1. zinc-blende ZnS(110), with one H₂S for each top Zn, a third of them split into SH and H, reaction S-H* + Ti(NMe2)4 → S-Ti(NMe2)3* + HNMe2 (first ligand exchange), periodic surface cell, 1.22 nm²: HSE06-D3(BJ)//r2SCAN+rVV10 (remark: not checked against measurements; the reference surface relaxed to a lower form) adsorption energy before reaction (negative if bound) -0.77 eV, reaction energy (from the separated reactants to the separated products) -1.27 eV, reaction energy (from the separated reactants to the adsorbed products, before desorption) -1.96 eV, desorption energy of the gaseous product 0.70 eV
2. monoclinic ZrO₂(001) carrying 7.5 bridging OH groups per nm², etch step *Zr + *OH + HI(g) → *Zr-I + H2O(g) (HI turning OH into H2O), supercell cross-section 1.07 nm²: RPBE//r2SCAN+rVV10 (remark: not checked against measurements) adsorption energy before reaction (negative if bound) 0.14 eV, reaction energy (from the separated reactants to the separated products) -0.02 eV, reaction energy (from the separated reactants to the adsorbed products, before desorption) -0.32 eV, desorption energy of the gaseous product 0.30 eV